Calculated properties

compound, symmetry, system, functional, result
Pt5NiGe3, Amm2, "(010) surface, 17.3 Å film", PET-OMat-S (machine-learned potential), surface formation energy 1.09 J/m²
InGaSe3, Cc, -, PBEsol, "direction-averaged hole mass mh (harmonic mean) 0.248 m0; isotropic shear modulus μ (Hill approximation) 16.05 GPa; isotropic Young's modulus in the Voigt–Reuss–Hill (VRH) scheme 40.62 GPa; VRH Poisson's ratio 0.266; speed of sound (longitudinal, polycrystalline) 3.082 km s⁻¹"